DFT results

Calculations on rutile TiO2 codoped with 3 Ga_Ti and 3 Ta_Ti per 8 f.u. (one quasi-random arrangement, cell and ions relaxed, Imm2, parent rutile cell axes chosen with a ≤ b) with PBEsol on r²SCAN+rVV10 geometries (remark: not checked against measurements) yield an average a-axis dynamical effective charge of tantalum of 6.79 e, a mean tantalum dynamical effective charge along the b axis of 6.79 e, a mean Born effective charge Z*cc of Ta of 7.33 e, an average a-axis dynamical effective charge of oxygen of -2.67 e, a mean oxygen dynamical effective charge along the b axis of -2.67 e and a mean Born effective charge Z*cc of O of -2.90 e.
With hybrid DFT (HSE06), we obtain for an O atom (bonded to 2 Si at 1.67 to 1.68 Å with an angle of 114°; 2.5 Å from the defect's centre; 2.0 Å into the amorphous Si3N4 from the interface) at a Si dangling bond (backed by three N) (charge -1; 2.5 Å into the amorphous Si3N4 from the interface) in a stack of model 2 of the SiO2/Si3N4 interface (remark: one small model of the interface) an O IAO charge (ground state) of -0.91 e.
Calculations on subsurface interstitial P under the Ru(0001) surface (1.7 P atoms/nm², most stable site 2.15 to 4.3 Å deep) with rev-vdW-DF2 yield a P z-coordinate relative to the top atoms of the clean slab (positive towards vacuum) of -2.94 Å, a P–Ru nearest-neighbour distance of 2.08 Å and a Bader effective charge of P of 0.21 e.
With transition-state theory on r²SCAN+rVV10, we obtain for (cyclopentadienyl)tris(dimethylamido)hafnium adsorbed on a full inhibitor layer of benzotriazole (bound by benzotriazole + OH* → C6H4N3* + H2O; 2.1 per nm²) on amorphous SiO2 surface bearing 4.1 OH groups per nm² (1.45 nm² supercell, gas pressure 10 Pa) (remark: not checked against measurements; one patch of a glass that a learned potential made; the slab has a lower form; with estimated vibrations) a log10 of the fractional coverage of physisorbed or chemisorbed intact molecules in equilibrium with the gas at 250 °C, not counting reactions of -6.7.
With DFT (r2SCAN), we obtain for H in an interstitial position adjacent to an O vacancy defect in IGZO (InGaZnO4) (P2/m, no. 10) (cations ordered, O site, first shell of 1 Ga + 3 In with mean distance 2.15 Å, m_tot = 0 μB at q = +3 and 1 μB at q = +2, metastable (not lowest-energy) state at q = +2) (remark: one charge is never the lowest (negative U); the pair isn't bound at some charges; from an extrapolated curve; such barriers missed their lab check, and real ones can be far lower) an Eb,n (classical, CC diagram, q = +3 before capture) of 0.06 eV, a Marcus activation energy for electron capture by the defect in charge state +3 of 0.08 eV and a Marcus hole-capture barrier, q = +2 of 0.29 eV.
Calculations on Mo single atom on pristine 1H-phase MoTe2 monolayer, free-standing with RPBE on r²SCAN+rVV10 geometries (remark: not checked against measurements; a trap on the path costs more to leave; assumes that the spin changes freely) yield a ΔE‡ for passage through the sheet, relative to the landing site of 0.95 eV.
Calculations on the gas-phase ion-pair formation e⁻ + ZrI3 → ZrI2⁺ + I⁻ + e⁻ with ωB97M-V//ωB97X-D3(BJ) (remark: not checked against measurements) yield an Eth (thermochemical, 0 K) of 7.74 eV.
Calculations on gaseous IrCl⁺ (quartet, cation of: iridium monochloride) with ωB97X-D3(BJ) yield a Hirshfeld charge on Ir of 0.87 e, a Hirshfeld charge on Cl of 0.13 e, a Hirshfeld spin density on Ir of 2.59 and a Hirshfeld spin density on Cl of 0.41.
With LAK on r²SCAN geometries, we obtain for an O atom (neighbours Ga at 1.89 Å (which has 3 O), Ga at 2.03 Å (5 O), In at 2.29 Å (6 O); 2.49 Å from the defect) at an O vacancy (charge +1; the missing O was bonded to 3 Ga; nearest metals Ga at 1.6 Å, Ga at 1.8 Å, Ga at 2.1 Å, Ga at 3.2 Å and Ga at 3.9 Å) in amorphous In-Ga mixed oxide with a molar In-to-Ga ratio of 1:5 (remark: a learned potential made the glass; this form is never the stable one in HSE06) an atomic s spin population ρs in the PAW sphere of 0.006 electrons and a p-orbital spin population in the atom's PAW sphere of 0.079 electrons.
Calculations on the WF2⁻ + F dissociation channel of electron attachment to an isolated WF3 molecule with B2GP-PLYP-D3(BJ)//ωB97X-D3(BJ) (remark: not checked against measurements; a ground state's spin is unsure) yield an Eth (thermochemical, 0 K) of 4.26 eV.
With r²SCAN+rVV10, we obtain for Pca2_1 Hf0.5Zr0.5O2:Al with 6.25% Al on the cation sublattice and 1.56% compensating plus 3.12% uncompensated V_O on the O sublattice (no applied stress, one quasirandom Hf15Zr15Al2O61 supercell, single-domain homogeneous reversal by way of the T phase (P4_2/nmc)) (remark: not checked against measurements) a ΔEsw (switching barrier) of 67.3 meV per formula unit, an energy difference between the reversed and initial states at fixed dopant positions of 58.4 meV per formula unit and a ferroelectric polarization Ps along c, half of the total reversal 2P_s of 51.1 μC/cm2.
Calculations on aqueous-phase scission of the tantalum–oxygen bond in TaO(OH)2-OTaO(OH)2 (a molecular model for Ta2O5) by H3PO4 (3 additional explicit water molecules, 1 M etchant, pathway in which the metal first binds the incoming group) with ωB97M-V/SMD//B3LYP-D4 (remark: this method missed its lab check; the metal has fewer neighbors than in many solids, so may react far more easily than its film; the metal may hold too few waters; ωB97M-V's barriers on metals are below measured ones; forms with a further bridge, which can be much lower, were left out) yield an in vacuo electronic energy contribution to the free energy of activation at 25 °C of 38.6 kJ mol⁻¹, a solvation contribution to the Gibbs free energy of activation (implicit solvent, 25 °C) of 9.2 kJ mol⁻¹, a zero-point energy contribution to the Gibbs free energy of activation at 25 °C of 5.8 kJ mol⁻¹, a thermal enthalpy part of the Gibbs energy barrier at 25 °C of -3.6 kJ mol⁻¹ and a ΔG‡ − ΔH‡ at 25 °C (entropic term, −TΔS‡) of 6.6 kJ mol⁻¹.
With RPBE at r²SCAN's lattice, we obtain for an In vacancy defect adjacent to Si substituting for In in indium phosphide (InP) (charge -2, Cs symmetry, local vibrational mode: the 3rd highest of 6 found about its light atoms) (remark: further local modes may be missing) a harmonic mode frequency ω (64-site supercell, Brillouin zone sampled at one point) of 393 1/cm.
Calculations on the reaction HCl + Zn(OH)(OGa(OH)2(H2O))(H2O)2 → GaCl(OH)2(H2O) + Zn(OH)2(H2O)2 in water (solutes in molecular (undissociated) form, 1 M in pure water, implicit solvation only) with ωB97M-V/C-PCM//B3LYP-D4 (remark: checked against only a few measurements) yield a reaction Gibbs energy ΔrG at 25 °C of 23.5 kJ mol⁻¹.
With ωB97M-V//ωB97X-D3(BJ), we obtain for gas-phase fragmentation of the Fe(CO)4⁻ anion to Fe(CO)3⁻ and neutral CO (remark: not checked against measurements; unsure, as CCSD(T) disagrees; a ground state's spin is unsure) a ΔE_diss(0 K) of 1.84 eV.
With RPBE//rev-vdW-DF2, we obtain for the reaction SiN(CH3)2* → N(CH3)2* + Si* on Mo(321) (remark: not checked against measurements) a reaction energy with each species adsorbed separately of -0.87 eV.
With DFT (r2SCAN), we obtain for fluorine interstitial (F_i) in a-In-Ga-Zn-O with In:Ga:Zn = 1:2:1 (at a site where it rests at charge -1 as a fluoride ion, with F bonded to Ga at 1.91 Å, Fermi level at the conduction band minimum, against ½F2) (remark: a learned potential made the glass; not checked against measurements; one site in one model) a defect formation energy, q = -1 of -3.17 eV.
With transition-state theory on r²SCAN-D4//PBE0-D3(BJ), we obtain for the gas-phase reaction AsH3 + NH3 → AsH2(NH2) + H2 (remark: not checked against measurements; the barrier from the reactants' complex may be much higher) a decadic logarithm of the rate per molecule (s⁻¹) at T = 200 °C with 100 Pa of the co-reactant of -22.1, a decadic logarithm of the rate per molecule (s⁻¹) at T = 300 °C with 100 Pa of the co-reactant of -17.7 and a decadic logarithm of the rate per molecule (s⁻¹) at T = 400 °C with 100 Pa of the co-reactant of -14.5.
With HSE06 on r²SCAN+rVV10 geometries, we obtain for monoclinic Hf0.5Zr0.5O2, space group P21/c, doped with barium (3.12% of cation sites) and containing 1.56% compensating oxygen vacancies (coherent with the (001) plane of the polar phase at +3% biaxial strain, in its own most stable orientation, one SQS supercell (Zr16Hf15BaO63)) (remark: not checked against measurements) a calculated band gap (counting any defect levels) of 5.34 eV.
Calculations on an isolated pair of neutral V and Ta atoms (lowest electronic state found, spin-unrestricted) with scalar-relativistic Hartree-Fock (remark: unlike r2SCAN's) yield a number of unpaired electrons (nα − nβ) at r = 0.35 Å of 0.00, a number of unpaired electrons (nα − nβ) at r = 1.3 Å of 2, a number of unpaired electrons (nα − nβ) at r = 1.4 Å of 2 and a number of unpaired electrons (nα − nβ) at r = 1.6 Å of 0.00.
Calculations on Fe substituting for Ga in gallium nitride (GaN) (charge -1, spin 2, about Cs symmetry, nucleus: Ga with 4 N at 1.90 to 1.97 Å, 3.18 Å from the atom with the most spin) with hybrid DFT (HSE06) (remark: the isotropic part lacks core polarization) yield a smallest-magnitude principal value of the ⁶⁹Ga hyperfine tensor of 7.14 MHz, a ⁶⁹Ga principal hyperfine coupling constant (second largest in magnitude) of 8.18 MHz and a largest-magnitude principal value of the ⁶⁹Ga hyperfine tensor of 9.79 MHz.
Calculations on the W interstitial defect inside an unsupported 2H-WSe2 monolayer with 4% in-plane biaxial tensile strain with rev-vdW-DF2 (remark: not checked against measurements) yield a binding energy of the free neutral atom to the sheet (positive if bound) of 5.43 eV.
With hybrid DFT (HSE06), we obtain for Be substituting for In in indium arsenide (InAs) (remark: this method missed its lab check) a most positive stable charge of 0.00 e and a lower limit of the stable charge states of -1 e.
Calculations on the etch step *Ti + *OH + HCl(g) → *Ti-Cl + H2O(g) (HCl turning OH into H2O, with its Cl going to Ti; once the site has reacted with 1 HCl) on pristine tetragonal SrTiO3(001) with TiO2 termination (1.21 nm^2 surface supercell) with ωB97M-V//r²SCAN+rVV10 (remark: not checked against measurements; a better way to the gas may need less) yield an energy to desorb the gaseous product of 1.36 eV.
With ωB97M-V/SMD//B3LYP-D4 with 12 explicit outer waters, we obtain for the aqueous equilibrium [Ti(OH)4(H2O)2] + Cl⁻ + H⁺ ⇌ [TiCl(OH)3(H2O)2] + H2O (remark: not checked against measurements, and ωB97M-V/SMD's mean absolute error on binding constants is 1.8 log units) a log K value for the reaction at 25 °C of 2.2 and a standard reaction Gibbs energy at 25 °C of -12.3 kJ mol⁻¹.
Calculations on the reaction SiH3* + H* → SiH2* + H2(g) (elimination from an adsorbed fragment; the group's H leaves with the other site's H) at the two atoms of one dimer (Ge-SiH3 and Ge-H) on H/Si(001)-(2×1), H-covered everywhere but the reaction site (periodic surface cell, 2.36 nm²) with transition-state theory on RPBE//r²SCAN+rVV10 (remark: not checked against measurements; a spin crossing wasn't calculated) yield a log10(k/s⁻¹) at 400 °C of -2.1, a log10(k/s⁻¹) at 600 °C of 1.7, a log10(k/s⁻¹) at 800 °C of 4.2 and a log10(k/s⁻¹) at 1000 °C of 5.8.
With r²SCAN+rVV10, we obtain for polar orthorhombic (Pca21) ZrO2 with Sr on 3.12% of the cation sites and compensating vacancies on 1.56% of the O sites (cell relaxed to zero stress, single Zr31SrO63 SQS, lowest-energy polarization inversion path found with no imposed uniformity, 32 f.u.) (remark: not checked against measurements; the saddle is unconfirmed) a ΔEsw (switching barrier) of 28.5 meV per formula unit.
Calculations on gaseous Ru(EtCp)(CO)2 (name: dicarbonyl(ethylcyclopentadienyl)ruthenium) with ωB97M-V//ωB97X-D3(BJ) yield a Ru 4d contribution to the hole orbital after ionisation without geometry relaxation of 42 %, a C 2p contribution to the hole orbital after ionisation without geometry relaxation of 40 %, a Ru 5s contribution to the hole orbital after ionisation without geometry relaxation of 7 %, an O 2p contribution to the hole orbital after ionisation without geometry relaxation of 7 % and a root-mean-square (RMS) radius of the orbital from which the electron is removed in vertical ionization of 1.9 Å.
Calculations on Si segregated to the coincidence interface between Mo(001) and TiN(001) (Γ = 1/0.79 atoms/nm², 8:9 interface supercell, twisted by 45°, TiN lattice strained -0.7% and -0.7%) with DFT (PBEsol) (remark: not checked against measurements; an idealized interface, with no sites tried inside the TiN) yield an E_seg,min (from a bulk Mo substitutional site, negative if bound) of -1.75 eV.
Calculations on gaseous Ta(NtBu) (name: (tert-butylimido)tantalum) with ωB97M-V//ωB97X-D3(BJ) (remark: not checked against measurements; a ground state's spin is unsure; spin-contaminated) yield an adiabatic ionization energy (AIE) of 6.89 eV.
Calculations on the removal of one surface atom as CuO(g) on initially bare Cu(110), after adsorbing 22.3 O per nm² (0.72 nm² cell) with r²SCAN+rVV10 (remark: not checked against measurements; a rebuilt layer, which a real surface needn't reach; an upper bound; r2SCAN+rVV10's magnetism here may be an artefact) yield a lowest removal energy found among the sites, with any ligands supplied by the surface of 5.80 eV.
Calculations on the reaction of the F⁻ anion with Si(OH)3–NHBH2 (model compound for SiBN) that cleaves the Si–N linkage in water (3 additional explicit H₂O, etchant at 1 mol L⁻¹, associative reaction path) with PBE0-D3(BJ)/SMD//B3LYP-D4 (remark: this method missed its lab check; ωB97M-V's Si-N barriers are far below those from measured etch rates) yield a ΔG‡(25 °C, largest rise from reactants or any earlier minimum) of 92.5 kJ mol⁻¹ and a base-10 logarithm of the per-bond Eyring rate in s⁻¹ at 25 °C and an etchant concentration of 1 mol L⁻¹ of -3.4.